DFT results

orthorhombic Na2AuBi (Cmcm) | PBEsol-1/2 | electronic gap at the PBEsol-1/2 level: 1.45 eV